Calculated properties

r2SCAN+U run on cobalt metaphosphate (CoP2O6) in C2/c, No. 15 finished: magnetization M = 0.2 μ_B/atom
r2SCAN+rVV10 run on NpSe4Cl6 in P-1 finished: magnetization M = 0.3 μ_B/atom
r2SCAN+U run on K3CuNi2F9 in C2/m, No. 12 finished: magnetization M = 0.0 μ_B/atom
r2SCAN run on V4CrIr in Cmmm, No. 65 finished: magnetization M = 0.0 μ_B/atom
r2SCAN run on Cr21Fe2C6 in Fm-3m finished: magnetization M = 0.0 μ_B/atom
r2SCAN run on Pd14AgSe in Amm2, No. 38 finished: magnetization M = 0.2 μ_B/atom
r2SCAN+rVV10 run on CsTl2NpCl8 in P-1, No. 2 finished: magnetization M = 0.0 μ_B/atom
r2SCAN run on KGdCuO3 in C2/m finished: magnetization M = 0.0 μ_B/atom
r2SCAN+U run on SrCoSeO6 in C2 finished: magnetization M = 0.1 μ_B/atom
r2SCAN+rVV10 run on RbLa2Cl6 in C2/c, No. 15 finished: magnetization M = 0.0 μ_B/atom
r2SCAN run on Ba2Mn5Ge4 in C2/m, No. 12 finished: magnetization M = 0.3 μ_B/atom
r2SCAN+U run on LaCeBr6 in P-6, No. 174 finished: magnetization M = 0.1 μ_B/atom
r2SCAN run on manganese selenide (MnSe) in R-3m, No. 166 finished: magnetization M = 0.0 μ_B/atom
r2SCAN+U run on Mn6O7F5 in P1 finished: magnetization M = 1.3 μ_B/atom
r2SCAN+rVV10 run on Tl3Pu2SnTe6 in C2/m, No. 12 finished: magnetization M = 0.0 μ_B/atom
r2SCAN run on Eu3BiHf4O14 in R-3m, No. 166 finished: magnetization M = 0.8 μ_B/atom